Relaxed structures from a DFT study of interstitial In near the interface of amorphous Al2O3 on amorphous InGaZn4O7

They can include metastable forms and reference structures, such as a clean host or a free molecule. Learned potentials proposed many of the starting structures, and made any amorphous part.

A periodic cell (Al52Ga11In12O155Zn44, net moment 1 μB), relaxed in r2SCAN:
274
Lattice="11 0 0 0 11 0 0 0 25.5228" pbc="T T T"
O 5.38 3.797 0.029
O 8.481 7.702 0.137
Al 10.628 4.628 0.275
Ga 6.584 0.488 0.411
Zn 5.104 8.659 0.386
In 7.39 5.822 0.5
Zn 2.172 7.076 0.456
Zn 10.418 7.739 0.564
O 7.023 9.742 0.557
O 3.236 8.939 0.756
O 2.98 5.638 1.387
O 5.989 7.224 1.444
O 10.755 1.371 1.516
O 3.76 1.804 1.531
In 8.641 2.263 1.662
Zn 10.944 10.45 1.729
O 6.574 1.365 2.001
O 7.469 4.332 1.976
O 10.858 4.462 2.037
O 0.993 7.622 2.104
In 7.775 8.427 2.103
In 5.486 3.182 2.173
Zn 4.467 6.461 2.411
Zn 1.357 5.668 2.595
O 9.08 6.809 2.575
Zn 2.662 8.972 2.684
O 9.586 9.536 2.807
O 1.603 10.606 2.856
Ga 2.972 0.959 2.966
Zn 0.298 2.664 2.992
O 4.733 4.784 3.285
In 8.968 4.946 3.498
Zn 10.56 7.821 3.495
O 6.96 9.537 3.617
Zn 6.005 0.443 3.653
O 3.865 7.816 3.701
O 4.163 10.74 3.679
O 2.047 2.348 3.781
O 5.043 2.322 4.24
Zn 8.667 2.295 4.304
Ga 8.673 10.221 4.396
O 1.896 5.456 4.484
Zn 5.511 8.549 4.548
O 10.289 3.48 4.555
In 3.333 3.749 4.681
Zn 6.002 5.225 4.702
O 7.604 0.76 4.783
Zn 0.908 10.428 4.76
O 7.537 3.944 4.878
O 0.863 8.405 4.89
O 10.19 0.278 5.007
O 6.632 6.958 5.064
Zn 2.584 7.274 5.102
O 9.74 6.27 5.198
Zn 4.134 0.082 5.611
In 0.328 4.819 5.805
O 8.908 8.919 5.759
Ga 8.195 7.197 5.889
O 2.232 0.051 6.099
In 6.199 2.805 6.122
O 4.698 4.505 6.052
O 5.402 9.624 6.146
Zn 9.42 0.981 6.581
In 10.719 8 6.628
O 1.835 3.513 6.676
O 5.018 1.26 6.905
O 3.204 7.795 6.868
Zn 1.559 1.592 6.959
Zn 6.609 10.878 7.074
O 7.754 1.466 7.319
O 0.599 6.189 7.447
Zn 2.441 9.552 7.426
O 8.717 7.069 7.717
Zn 5.056 8.518 7.729
O 10.794 1.518 7.84
Zn 4.858 5.124 7.861
O 0.587 9.325 7.877
O 6.465 3.981 8.023
Zn 2.386 6.742 8.256
Ga 2.132 3.773 8.52
O 5.654 6.793 8.487
Zn 4.212 1.003 8.617
Zn 7.415 5.66 8.722
O 6.652 9.658 8.651
O 3.796 10.074 8.764
O 2.591 2.031 8.933
Zn 7.114 2.404 8.908
Zn 10.067 2.929 8.907
Zn 0.067 10.851 8.859
Zn 10.367 5.781 8.978
O 3.288 5.075 9.058
In 8.348 8.586 9.195
O 8.916 4.498 9.297
O 0.603 4.068 9.524
O 5.695 1.42 9.919
O 9.477 10.208 9.855
O 2.506 7.594 9.951
O 8.683 2.121 10.17
O 10.497 7.169 10.306
Zn 5.796 10.335 10.337
O 7.591 7.068 10.419
Zn 5.596 7.241 10.387
O 1.243 10.963 10.393
In 2.905 9.563 10.672
Ga 8.619 0.472 10.99
In 2.216 1.72 11.052
Zn 3.512 5.174 11.147
Ga 1.137 7.259 11.103
Ga 8.47 3.763 11.155
O 4.847 8.842 11.237
O 6.639 3.948 11.303
Ga 5.436 2.516 11.375
O 3.748 3.247 11.547
Zn 0.502 4.435 11.486
Zn 10.826 9.993 11.522
O 7.193 10.588 11.609
O 3.657 0.316 11.721
Zn 9.027 6.987 11.738
O 9.672 4.985 11.861
O 4.976 6.163 11.952
O 1.777 5.793 12.122
O 1.264 8.809 12.078
O 0.766 2.676 12.213
O 9.867 0.465 12.319
O 9.459 8.67 12.686
Zn 6.5 5.333 12.774
O 8.475 2.692 12.904
Zn 4.776 7.865 12.982
O 5.67 1.689 13.125
Zn 7.827 9.595 13.121
Ga 10.214 2.067 13.212
Al 4.195 0.554 13.365
O 8.025 6.272 13.615
Zn 0.071 8.589 13.735
Zn 9.706 5.371 13.824
O 3.064 7.569 13.907
Zn 4.318 3.292 14.006
Ga 7.13 2.459 14.127
Al 2.073 6.102 14.051
O 6.364 8.35 14.113
O 3.201 1.669 14.181
Zn 1.608 2.722 14.183
O 6.2 4.109 14.331
O 2.745 4.448 14.277
O 0.284 6.695 14.289
O 4.266 10.023 14.298
O 10.538 3.799 14.4
O 0.2 1.359 14.543
O 7.223 10.667 14.644
O 1.27 9.699 14.82
Al 2.889 8.989 14.925
Al 7.582 7.342 14.982
Al 5.795 9.79 15.257
Al 0.385 0.038 15.586
O 7.813 1.921 15.774
O 9.03 7.874 15.857
Al 8.151 0.216 15.995
Al 5.916 4.796 16.048
O 4.378 5.703 16.027
O 9.733 10.455 15.968
O 4.581 3.238 16.129
Al 10.768 3.795 16.119
O 1.904 6.057 16.05
Al 0.264 6.726 16.115
Al 3.011 4.422 16.175
O 1.504 3.281 16.29
O 6.863 6.386 16.251
O 5.314 0.184 16.55
O 10.129 5.456 16.604
O 3.211 8.526 16.578
O 6.34 8.915 16.697
O 7.396 4.176 16.976
Al 9.745 8.995 16.974
O 0.922 0.533 17.107
Al 4.823 1.796 17.111
O 0.358 8.248 17.061
O 9.853 2.885 17.242
Al 3.482 6.508 17.392
Al 7.956 2.564 17.528
Al 8.523 5.43 17.512
Al 1.608 2.017 17.565
O 7.733 0.025 17.729
Al 6.415 7.495 17.801
Al 1.957 8.753 17.813
O 3.279 1.56 17.965
O 3.095 4.73 17.961
Al 6.068 10.268 17.963
O 6.16 2.35 18.198
O 5.002 6.615 18.426
O 7.773 6.645 18.585
O 2.405 7.266 18.588
O 9.495 9.457 18.676
O 2.219 10.093 18.891
O 1.073 2.958 18.957
O 8.779 1.918 19.088
Al 10.172 3.109 19.087
O 9.141 4.606 19.065
O 6.015 8.86 19.078
Al 8.942 0.158 19.236
O 5.081 0.156 19.32
Al 3.32 0.399 19.318
Al 2.5 4.214 19.525
Al 5.727 3.1 19.715
O 6.428 4.697 20.027
O 1.095 5.38 19.984
Al 5.173 5.942 20.044
O 3.927 3.07 20.108
Al 8.172 5.657 20.138
Al 10.007 8.525 20.073
O 0.731 8.47 20.192
O 10.685 0.288 20.297
Al 1.996 7.023 20.288
O 9.395 6.983 20.469
Al 5.042 8.652 20.537
Al 1.187 10.188 20.477
O 3.547 5.581 20.586
O 7.779 10.837 20.565
Al 6.122 0.339 20.821
O 2.462 0.417 20.896
O 10.448 3.106 20.928
O 3.321 8.343 20.928
O 5.911 2.054 21.144
O 5.853 7.162 21.151
Al 0.474 4.482 21.333
Al 10.708 1.509 21.65
O 9.495 9.192 21.644
O 5.337 9.985 21.635
Al 4.268 2.582 21.827
O 2.085 3.856 21.921
O 8.306 5.585 21.997
O 1.804 6.702 22.092
Al 9.034 7.327 22.183
Al 8.425 10.502 22.241
Al 3.246 5.359 22.434
O 9.232 1.151 22.543
O 0.921 10.095 22.516
Al 2.311 0.347 22.738
O 4.646 4.073 22.736
Al 2.972 8.073 22.703
O 3.953 1.171 22.842
O 1.018 1.701 22.889
O 10.73 4.933 22.88
O 6.859 0.301 23.038
Al 5.953 7.225 23.03
O 7.622 7.945 22.99
O 4.191 6.825 23.098
Al 8.922 4.604 23.289
O 10.413 7.538 23.317
O 7.517 3.383 23.355
O 3.326 9.763 23.406
Al 5.075 10.508 23.355
Al 10.61 9.316 23.495
Al 7.893 1.677 23.558
Al 1.571 3.389 23.641
Al 0.811 6.404 23.633
Al 5.965 4.182 23.914
O 8.98 9.955 23.937
O 2.237 5.142 23.998
O 6.441 5.851 24.123
O 5.759 8.839 24.088
O 1.919 7.888 24.214
Al 7.675 8.889 24.536
O 2.873 2.801 24.693
O 0.276 3.288 24.898
Al 2.16 9.541 24.944
O 2.176 0.338 24.97
O 5.007 0.36 25.021
O 9.02 4.797 25.06
Al 3.596 1.384 25.343
O 7.995 1.513 25.296
O 0.295 9.499 25.335
Zn 0.655 1.485 25.36
O 0.34 6.17 25.399
Zn 3.467 4.446 25.493

A periodic cell (Al52Ga11In12O155Zn44, charge +2, net moment 1 μB), relaxed in r2SCAN:
274
Lattice="11 0 0 0 11 0 0 0 25.5228" pbc="T T T"
Zn 3.505 4.459 0.017
O 5.51 3.987 0.11
O 8.494 7.691 0.151
Al 10.735 4.621 0.302
Ga 6.611 0.516 0.413
Zn 2.209 7.071 0.429
Zn 10.473 7.902 0.402
Zn 5.095 8.687 0.372
In 7.352 5.858 0.506
O 7.034 9.765 0.548
O 3.227 8.944 0.743
In 8.513 2.72 1.137
O 2.966 5.659 1.427
O 5.993 7.254 1.46
O 3.822 1.869 1.559
Zn 10.709 0.048 1.947
O 6.734 1.562 1.919
O 7.584 4.373 2.034
O 0.974 7.737 2.047
O 10.846 4.62 2.074
In 7.766 8.503 2.108
In 5.473 3.264 2.239
O 9.912 1.86 2.405
Zn 4.432 6.556 2.436
Zn 1.335 5.837 2.624
Zn 2.529 9.092 2.608
O 9.013 6.949 2.774
O 9.541 9.72 2.822
O 1.505 10.804 2.863
Ga 2.965 1.058 2.976
Zn 0.414 3.014 3.041
O 4.749 4.896 3.331
Zn 10.55 8.029 3.408
Zn 6.025 0.584 3.572
O 6.894 9.647 3.593
In 8.887 5.099 3.699
O 3.782 7.947 3.659
O 4.167 10.842 3.657
O 2.079 2.492 3.769
O 5.056 2.389 4.215
Zn 9.151 2.053 4.307
Ga 8.577 10.292 4.41
O 1.859 5.551 4.508
Zn 5.427 8.684 4.514
O 10.253 3.637 4.603
O 7.644 0.94 4.652
In 3.337 3.86 4.711
Zn 5.937 5.378 4.83
Zn 0.891 10.504 4.809
O 7.464 4.14 4.902
O 0.805 8.49 4.87
O 10.161 0.378 5.07
O 6.555 7.121 5.145
Zn 2.548 7.395 5.085
O 9.683 6.348 5.384
Zn 4.142 0.192 5.589
O 8.854 9.044 5.788
In 0.321 4.931 5.868
Ga 8.113 7.341 5.979
O 2.242 0.149 6.084
In 6.297 2.821 6.052
O 4.671 4.529 6.099
O 5.346 9.696 6.155
In 10.668 8.042 6.635
Zn 9.407 0.893 6.74
O 1.772 3.581 6.699
O 5.018 1.358 6.888
O 3.18 7.854 6.854
Zn 1.553 1.639 7.016
Zn 6.523 10.898 7.161
O 7.72 1.426 7.32
Zn 2.445 9.623 7.413
O 0.594 6.266 7.492
Zn 5.046 8.517 7.709
O 0.561 9.461 7.745
O 8.7 7.215 7.774
O 10.794 1.552 7.891
Zn 4.888 5.091 7.918
O 6.52 4.006 7.98
Zn 2.414 6.778 8.25
Ga 2.127 3.816 8.543
O 5.652 6.801 8.484
Zn 4.208 1.057 8.604
Zn 7.433 5.7 8.741
O 6.589 9.649 8.677
O 3.767 10.134 8.761
O 2.567 2.062 8.916
Zn 7.106 2.436 8.896
Zn 0.094 10.868 8.907
Zn 10.082 2.965 8.956
Zn 10.374 5.827 9.039
O 3.289 5.113 9.059
O 8.931 4.534 9.282
In 8.293 8.646 9.311
O 0.603 4.122 9.536
O 9.477 10.254 9.832
O 5.697 1.444 9.901
O 2.454 7.641 9.927
O 8.666 2.146 10.156
O 10.482 7.221 10.337
O 7.576 7.06 10.444
Zn 5.579 7.245 10.389
Zn 5.728 10.372 10.364
O 1.246 10.983 10.429
In 2.895 9.573 10.677
Ga 8.61 0.499 10.985
In 2.238 1.726 11.075
Ga 1.129 7.284 11.124
Ga 8.461 3.773 11.171
Zn 3.504 5.18 11.175
O 4.823 8.835 11.233
O 6.631 3.969 11.273
Ga 5.438 2.531 11.369
O 3.743 3.252 11.489
Zn 0.506 4.441 11.519
O 7.225 10.51 11.536
Zn 10.822 10.013 11.576
O 3.713 0.318 11.677
Zn 9.016 6.988 11.775
O 9.673 4.989 11.855
O 4.971 6.166 11.949
O 1.779 5.805 12.107
O 1.273 8.831 12.096
O 0.757 2.672 12.197
O 9.844 0.485 12.316
O 9.47 8.687 12.686
Zn 6.489 5.335 12.776
O 8.465 2.695 12.882
Zn 4.773 7.865 12.989
O 5.689 1.676 13.092
Zn 7.826 9.596 13.117
Ga 10.208 2.076 13.224
Al 4.221 0.532 13.341
O 8.025 6.269 13.597
Zn 9.696 5.354 13.834
Zn 0.069 8.574 13.758
O 3.063 7.555 13.903
Zn 4.324 3.275 14.024
O 3.201 1.659 14.101
Ga 7.132 2.451 14.12
Al 2.074 6.089 14.062
O 6.375 8.349 14.095
Zn 1.608 2.698 14.184
O 6.197 4.097 14.316
O 2.737 4.426 14.252
O 0.276 6.67 14.268
O 4.268 10.009 14.29
O 10.511 3.764 14.394
O 0.212 1.327 14.521
O 7.213 10.679 14.618
O 1.276 9.675 14.835
Al 2.895 8.968 14.934
Al 7.582 7.334 14.976
Al 5.804 9.782 15.251
Al 0.383 0.016 15.585
O 7.826 1.915 15.755
O 9.06 7.828 15.831
O 9.727 10.424 15.939
Al 8.155 0.207 15.974
Al 5.918 4.784 16.04
O 4.368 5.673 16.007
O 1.89 6.03 16.028
O 4.575 3.208 16.107
Al 10.76 3.759 16.116
Al 0.246 6.703 16.1
Al 3.001 4.4 16.159
O 6.835 6.377 16.221
O 1.499 3.251 16.27
O 5.315 0.16 16.542
O 10.132 5.418 16.594
O 3.219 8.473 16.582
O 6.396 8.908 16.678
O 7.401 4.158 16.966
Al 9.745 8.968 16.954
O 0.905 0.507 17.113
Al 4.827 1.776 17.102
O 0.357 8.218 17.057
O 9.852 2.85 17.247
Al 3.487 6.485 17.377
Al 7.954 2.536 17.527
Al 8.543 5.388 17.517
Al 1.601 1.99 17.552
O 7.738 0.043 17.711
Al 6.414 7.468 17.778
Al 1.955 8.699 17.816
O 3.276 1.541 17.941
O 3.091 4.704 17.939
Al 6.082 10.256 17.953
O 6.157 2.34 18.188
O 5.004 6.578 18.415
O 7.766 6.603 18.559
O 2.397 7.206 18.587
O 9.479 9.435 18.65
O 1.08 2.935 18.945
O 2.245 10.048 18.878
O 5.988 8.833 19.045
O 8.769 1.909 19.109
Al 10.181 3.082 19.095
O 9.16 4.582 19.073
Al 8.938 0.143 19.217
O 5.087 0.146 19.309
Al 3.325 0.381 19.285
Al 2.502 4.176 19.489
Al 5.738 3.075 19.716
O 6.441 4.675 20.042
O 1.108 5.304 20.044
Al 5.172 5.909 20.036
Al 10.005 8.502 20.036
O 3.933 3.055 20.099
Al 8.168 5.624 20.125
O 0.728 8.421 20.154
O 10.679 0.253 20.253
Al 1.996 6.968 20.29
O 9.337 6.99 20.442
Al 1.189 10.154 20.43
Al 5.022 8.621 20.505
O 7.76 10.773 20.531
O 3.552 5.541 20.599
Al 6.108 0.308 20.823
O 2.43 0.449 20.839
O 10.485 3.05 20.944
O 3.308 8.296 20.926
O 5.851 7.142 21.135
O 5.918 2.037 21.151
Al 0.53 4.383 21.4
Al 10.71 1.439 21.629
O 9.546 9.179 21.633
O 5.298 9.945 21.614
Al 4.249 2.583 21.824
O 2.132 3.758 22.017
O 8.388 5.537 22.012
O 1.819 6.638 22.107
Al 9.032 7.282 22.16
Al 8.396 10.437 22.199
O 0.95 10.072 22.396
O 9.201 1.109 22.472
Al 3.261 5.319 22.454
Al 2.335 0.307 22.653
O 4.676 4.066 22.746
Al 2.989 8.034 22.696
O 3.955 1.129 22.793
O 7.63 7.959 22.945
O 6.818 0.264 22.955
O 0.969 1.621 22.991
O 10.775 4.788 22.988
Al 5.964 7.235 22.997
O 4.214 6.794 23.113
O 7.508 3.384 23.342
Al 8.95 4.541 23.312
O 10.426 7.48 23.265
Al 10.601 9.29 23.335
Al 5.058 10.51 23.332
Al 7.821 1.66 23.395
O 3.311 9.753 23.394
Al 0.835 6.38 23.641
Al 1.615 3.332 23.755
Al 5.984 4.223 23.908
O 8.968 9.93 23.887
O 2.239 5.118 24.057
O 6.537 5.875 24.083
O 5.771 8.836 24.085
O 1.956 7.846 24.208
Al 7.68 8.883 24.517
O 3.044 2.816 24.668
Al 2.153 9.54 24.907
O 5.029 0.383 25.023
O 2.206 0.323 25.064
Zn 0.421 1.149 25.088
O 7.995 1.461 25.13
O 0.409 3.148 25.142
O 0.301 9.523 25.075
O 9.04 4.554 25.172
Al 3.591 1.367 25.397
O 0.302 6.197 25.39

A periodic cell (Al52Ga11In12O155Zn44, charge +2, net moment 1 μB), relaxed in r2SCAN:
274
Lattice="11 0 0 0 11 0 0 0 25.5228" pbc="T T T"
Zn 3.541 4.441 0.031
O 5.513 3.972 0.113
O 8.532 7.731 0.14
Al 10.757 4.583 0.234
Ga 6.638 0.538 0.403
Zn 2.245 7.025 0.359
Zn 10.506 7.93 0.407
Zn 5.111 8.671 0.372
In 7.416 5.866 0.518
O 7.04 9.78 0.547
O 3.238 8.883 0.742
In 8.577 2.685 1.183
O 2.995 5.665 1.422
O 6.019 7.25 1.452
O 3.887 1.942 1.635
O 6.78 1.57 1.914
O 7.598 4.335 2.041
O 10.932 4.564 1.99
O 0.908 7.75 2.001
In 7.778 8.5 2.098
O 10.107 1.759 2.289
In 5.54 3.308 2.287
Zn 4.461 6.553 2.436
Zn 10.801 10.954 2.351
Zn 1.341 5.839 2.584
Zn 2.491 9.009 2.593
O 8.963 6.879 2.745
O 9.551 9.616 2.884
Ga 3.034 1.039 3.01
Zn 0.513 3.034 3.002
O 1.612 10.745 2.97
O 4.793 4.937 3.398
Zn 10.522 7.89 3.481
Zn 6.123 0.621 3.579
O 6.931 9.601 3.628
In 8.837 5.065 3.736
O 3.777 7.938 3.654
O 4.291 10.861 3.657
O 2.125 2.456 3.809
Zn 9.355 1.948 4.273
O 5.15 2.41 4.258
O 10.262 3.629 4.535
O 1.863 5.539 4.472
Zn 5.35 8.812 4.464
Ga 8.597 10.223 4.463
O 7.783 0.931 4.579
In 3.354 3.867 4.733
O 0.828 8.416 4.883
Zn 5.865 5.526 4.968
Zn 1.006 10.396 4.998
O 10.261 0.304 5.07
O 7.423 4.35 5.057
Zn 2.57 7.352 5.11
O 9.695 6.378 5.354
Zn 4.21 0.333 5.574
O 6.422 7.252 5.552
In 0.325 4.937 5.846
O 8.887 9.033 5.866
O 2.359 0.179 6.136
In 6.337 2.878 6.082
Ga 8.152 7.316 6.07
O 5.283 9.751 6.147
O 4.632 4.548 6.159
Zn 9.434 0.825 6.739
O 1.764 3.588 6.693
In 10.722 8.052 6.71
O 3.302 7.808 6.846
O 5.063 1.418 6.931
Zn 1.575 1.644 7.031
Zn 6.492 10.871 7.2
O 7.739 1.37 7.291
Zn 5.337 8.18 7.345
O 0.643 6.257 7.49
Zn 2.719 9.623 7.471
O 0.759 9.511 7.641
O 8.821 7.196 7.839
O 10.809 1.528 7.876
O 6.509 3.93 8.028
Zn 4.864 4.964 8.016
Zn 2.465 6.799 8.255
Ga 2.074 3.862 8.536
O 5.689 6.668 8.523
Zn 4.209 1.181 8.626
O 6.604 9.481 8.557
Zn 7.412 5.638 8.819
O 2.548 2.124 8.943
Zn 7.128 2.352 8.892
Zn 10.078 2.939 8.932
O 3.801 10.3 8.929
Zn 0.183 10.82 8.868
Zn 10.335 5.839 9.006
O 3.26 5.117 9.113
O 8.92 4.502 9.289
In 8.305 8.623 9.39
O 0.558 4.136 9.529
O 9.54 10.236 9.762
O 5.722 1.406 9.93
O 2.418 7.709 9.901
O 8.677 2.111 10.152
Zn 5.668 10.272 10.187
O 10.466 7.213 10.335
Zn 5.556 7.254 10.382
O 7.558 7.021 10.484
O 1.215 10.998 10.462
In 2.879 9.601 10.745
Ga 8.61 0.435 10.912
In 2.228 1.735 11.071
Ga 1.12 7.29 11.104
Ga 8.462 3.746 11.162
Zn 3.5 5.15 11.207
O 6.633 3.945 11.272
O 4.802 8.819 11.253
O 7.265 10.306 11.323
Ga 5.456 2.494 11.387
Zn 0.491 4.442 11.503
O 3.766 3.23 11.557
Zn 10.813 10.022 11.587
O 3.643 0.335 11.767
Zn 9.019 6.965 11.792
O 9.662 4.974 11.854
O 4.966 6.148 11.948
O 1.769 5.806 12.089
O 1.249 8.822 12.11
O 0.745 2.672 12.193
O 9.76 0.452 12.322
Zn 6.498 5.33 12.749
O 9.451 8.674 12.686
O 8.465 2.701 12.883
Zn 4.766 7.838 12.989
O 5.711 1.63 13.1
Zn 7.784 9.588 13.051
Ga 10.198 2.047 13.204
Al 4.207 0.541 13.399
O 8.024 6.244 13.605
Zn 9.683 5.308 13.828
Zn 0.048 8.566 13.759
O 3.049 7.542 13.891
Zn 4.32 3.306 13.989
Al 2.049 6.086 14.04
Ga 7.129 2.454 14.112
O 6.367 8.326 14.096
O 3.244 1.674 14.225
Zn 1.615 2.675 14.177
O 2.724 4.428 14.237
O 0.253 6.653 14.249
O 6.19 4.095 14.3
O 4.26 9.992 14.31
O 10.504 3.726 14.396
O 0.242 1.274 14.46
O 7.216 10.651 14.589
Al 2.893 8.941 14.934
O 1.271 9.643 14.861
Al 7.585 7.318 14.968
Al 5.807 9.76 15.238
Al 0.385 0.006 15.579
O 7.821 1.901 15.741
O 9.064 7.816 15.822
Al 8.15 0.193 15.947
O 9.726 10.417 15.931
Al 5.905 4.774 16.031
O 4.367 5.693 15.988
O 1.868 6.027 16.011
O 4.595 3.245 16.111
Al 10.752 3.759 16.112
Al 2.993 4.418 16.138
Al 0.219 6.693 16.076
O 6.855 6.364 16.233
O 1.492 3.26 16.257
O 5.323 0.159 16.527
O 10.111 5.409 16.583
O 3.222 8.428 16.578
O 6.398 8.903 16.679
Al 9.739 8.961 16.942
O 7.392 4.143 16.961
O 0.881 0.531 17.105
Al 4.83 1.785 17.063
O 0.342 8.194 17.057
O 9.849 2.841 17.241
Al 3.5 6.497 17.363
Al 1.597 2.006 17.532
Al 7.951 2.522 17.513
Al 8.517 5.392 17.499
O 7.738 0.046 17.693
Al 6.415 7.468 17.782
Al 1.941 8.654 17.795
O 3.277 1.549 17.901
O 3.089 4.717 17.921
Al 6.084 10.255 17.941
O 6.152 2.329 18.175
O 5.009 6.574 18.414
O 7.769 6.611 18.565
O 2.414 7.192 18.595
O 9.457 9.426 18.636
O 2.239 10.027 18.815
O 1.079 2.949 18.93
O 5.979 8.837 19.05
O 8.762 1.911 19.105
Al 10.173 3.084 19.08
O 9.155 4.583 19.065
Al 8.928 0.142 19.196
Al 3.323 0.358 19.203
O 5.077 0.14 19.288
Al 2.49 4.188 19.462
Al 5.732 3.096 19.683
O 6.435 4.691 20.037
O 1.111 5.308 20.05
Al 5.165 5.926 20.043
Al 9.991 8.488 20.015
O 3.93 3.101 20.084
Al 8.166 5.622 20.119
O 0.715 8.408 20.102
O 10.672 0.25 20.209
Al 1.999 6.97 20.293
Al 1.178 10.141 20.353
O 9.34 6.979 20.453
Al 5.01 8.645 20.515
O 7.743 10.788 20.517
O 3.542 5.579 20.618
O 2.419 0.458 20.736
Al 6.09 0.332 20.799
O 10.499 3.043 20.939
O 3.284 8.343 20.944
O 5.913 2.061 21.119
O 5.821 7.162 21.154
Al 0.528 4.386 21.399
Al 10.72 1.422 21.587
O 9.533 9.192 21.605
O 5.285 9.979 21.621
Al 4.264 2.619 21.801
O 2.123 3.761 22.032
O 8.352 5.549 22.013
O 1.805 6.661 22.119
Al 9.01 7.292 22.161
Al 8.379 10.45 22.178
O 0.976 10.042 22.295
Al 2.378 0.279 22.505
O 9.226 1.11 22.462
Al 3.255 5.35 22.47
O 3.95 1.144 22.727
Al 2.944 8.083 22.71
O 4.673 4.092 22.755
O 7.613 7.974 22.948
O 6.825 0.299 22.957
O 1.025 1.547 22.953
O 10.753 4.829 22.964
Al 5.942 7.258 23.015
O 4.179 6.846 23.146
O 7.507 3.384 23.348
Al 8.935 4.556 23.303
O 10.407 7.516 23.264
Al 10.605 9.32 23.275
Al 5.064 10.565 23.34
Al 7.859 1.667 23.412
O 3.272 9.835 23.434
Al 0.798 6.395 23.625
Al 1.65 3.315 23.753
Al 5.988 4.236 23.922
O 8.965 9.946 23.855
O 2.235 5.119 24.074
O 6.522 5.896 24.105
O 5.758 8.88 24.082
O 1.89 7.916 24.214
Al 7.688 8.907 24.511
O 3.044 2.791 24.689
Zn 0.489 1.041 24.899
O 5.042 0.449 25.021
O 0.355 3.058 25.047
Al 2.165 9.597 24.966
O 0.296 9.729 24.996
O 8.073 1.444 25.14
O 9.046 4.575 25.151
O 2.222 0.331 25.422
O 0.296 6.193 25.365
Al 3.611 1.396 25.507
